HSE run on K2CoI4 in P21/m finished: highest Co on-site moment magnitude within atom-centered spheres = 2.60 Bohr magnetons
HSE run on RbCrMo2O8 in P-3m1 finished: highest Cr on-site moment magnitude within atom-centered spheres = 2.40 Bohr magnetons
HSE run on monoclinic Ba₅Pt₂O₉(O₂) in #15 finished: highest Pt on-site moment magnitude within atom-centered spheres = 0.32 Bohr magnetons, highest O on-site moment magnitude within atom-centered spheres = 0.21 Bohr magnetons
HSE run on tetragonal SrEuMnO₄ (strontium europium manganese oxide) in #107 finished: highest Eu on-site moment magnitude within atom-centered spheres = 6.26 Bohr magnetons, highest Mn on-site moment magnitude within atom-centered spheres = 3.14 Bohr magnetons
HSE run on Ba3YU2O9 in Cm finished: highest U on-site moment magnitude within atom-centered spheres = 1.57 Bohr magnetons
HSE run on monoclinic Cs₂Li₂SrF₇ (cesium lithium strontium fluoride) in #12 finished: highest F on-site moment magnitude within atom-centered spheres = 0.44 Bohr magnetons
HSE run on trigonal GdFe₃(BO₃)₄ in #152 finished: highest Gd on-site moment magnitude within atom-centered spheres = 6.90 Bohr magnetons, highest Fe on-site moment magnitude within atom-centered spheres = 4.07 Bohr magnetons
HSE run on natrochalcite-type NaCo₂Mo₂O₁₀H₃ finished: highest Co on-site moment magnitude within atom-centered spheres = 2.63 Bohr magnetons
HSE run on orthorhombic V₂P₅ (vanadium phosphide) in #62 finished: highest V on-site moment magnitude within atom-centered spheres = 0.70 Bohr magnetons
HSE run on rhombohedral CuCo₂O₄ (copper cobalt oxide) in #160 finished: highest Co on-site moment magnitude within atom-centered spheres = 2.45 Bohr magnetons, highest Cu on-site moment magnitude within atom-centered spheres = 1.06 Bohr magnetons, highest O on-site moment magnitude within atom-centered spheres = 0.14 Bohr magnetons
HSE run on monoclinic Ba₄PtSeBr₂ in #10 finished: highest Ba on-site moment magnitude within atom-centered spheres = 0.11 Bohr magnetons
HSE run on monoclinic KLiMn(CO₃)(PO₄) in #4 finished: highest Mn on-site moment magnitude within atom-centered spheres = 3.30 Bohr magnetons
HSE run on FeZrCl6 in C2/c finished: highest Fe on-site moment magnitude within atom-centered spheres = 3.61 Bohr magnetons
HSE run on trigonal K₃LiZn₂F₉ (potassium lithium zinc fluoride) in #164 finished: highest Zn on-site moment magnitude within atom-centered spheres = 0.14 Bohr magnetons, highest F on-site moment magnitude within atom-centered spheres = 0.10 Bohr magnetons
HSE run on monoclinic Rb₂MoSe₂S in #12 finished: highest Mo on-site moment magnitude within atom-centered spheres = 0.67 Bohr magnetons
HSE run on monoclinic CrI₂Cl in #12 finished: highest Cr on-site moment magnitude within atom-centered spheres = 2.93 Bohr magnetons